First-principles data

## B1-phase AlN with Gd occupying 16.7% of cation sites, zero stress, one Al<sub>40</sub>Gd<sub>8</sub>N<sub>48</sub> special quasirandom structure (SQS)
LDA results
remark: not checked against measurements
cell length a: 4.226 Å

## anti-post-perovskite V<sub>3</sub>PN
r2SCAN results
cell length a: 3.0991 Å
lattice parameter b: 9.656 Å
c lattice constant: 7.3368 Å